DFT (r2SCAN) predicts that NaZnN in P4/nmm, tetragonal has a theoretical band gap E_g of 0.4 eV.
DFT (r2SCAN) predicts that W6Ni16Si7 in Fm-3m, cubic has an enthalpy of formation of -0.4 eV/atom.
hybrid DFT (HSE06) gives TlCdI3 in Pnma a theoretical E_g^dir of 2.93 eV.
PBEsol against the same mixture gives CsLi2Ba2MgF9 in P63/mmc, hexagonal (compare: mixture) a formation energy with respect to competing phases (PBEsol) of 24 meV per atom.